DFT results

DFT-r2SCAN run on GaN: GaN with 1 C and 1 O added, and 1 N removed, in charge state +2, structure 170041 finished: energy relative to the starting structure = -1.47 eV
PBEsol run on SiC: 4H-SiC with 2 C and 1 O added, and 1 Si removed, in charge state −1, structure d1a832 finished: energy relative to the starting structure = -14.68 eV
PBEsol run on C-related defect in silicon (1 C plus 2 Si added, geometry 563011) finished: energy relative to the starting structure = -2.46 eV
PBEsol run on MoS2: monolayer MoS2 with 2 O and 2 H added, and 2 S removed, structure 515a24 finished: energy relative to the starting structure = -2.36 eV